Task: estimate the RPBE result for a 2D sheet of WTe₂ (in-plane uniaxial ε = -1.6%, ⊥ shortest lattice translation).
Answer: ionization energy 4.54 eV

Task: estimate the rSCAN result for a 2D sheet of GaTe (uniaxial Δa/a_0 = +1.5% at fixed transverse dimensions, with a the shortest lattice vector).
Answer: ionization energy 5.57 eV

Q: What does RPBE give for a 2D sheet of HfSe₂?
A: The ionization energy is 5.72 eV.

Q: What does HSE06 give for a 2D sheet of HfTiS₂Se₂ (uniaxial Δa/a_0 = +1.5% at fixed transverse dimensions, with a the shortest lattice vector)?
A: The ionization energy is 6.08 eV.

Task: estimate the PBEsol result for a 2D sheet of PbHgSe₂ (in-plane ε_xx = ε_yy = -1.5%).
Answer: ionization energy 5.49 eV

Task: estimate the LDA result for a 2D sheet of TeMoO₆ (remark: doubtful).
Answer: ionization energy 9.86 eV

Task: estimate the PBEsol result for a sheet of W2S3Se (remark: doubtful).
Answer: ionization energy 5.35 eV

Q: What does HSE06 give for a 2D sheet of BiSbI₆ (in-plane ε_xx = ε_yy = -0.8%)?
A: The ionization energy is 6.62 eV.

Q: What does HSEsol give for a 2D sheet of SnSe₂?
A: The ionization energy is 6.19 eV.

Task: estimate the HSE06@PBE result for a 2D sheet of GeAsSe (in-plane uniaxial ε = +1%, ⊥ shortest lattice translation).
Answer: ionization energy 6.18 eV

Task: estimate the PBEsol result for a 2D sheet of Bi₂SbAsSe₃Te₃ (in-plane ε_xx = ε_yy = +1%) (remark: doubtful).
Answer: ionization energy 5.55 eV

Task: estimate the HSE06@PBE result for a 2D sheet of ZrSe₂ (in-plane uniaxial ε = +3%, ⊥ shortest lattice translation).
Answer: ionization energy 5.95 eV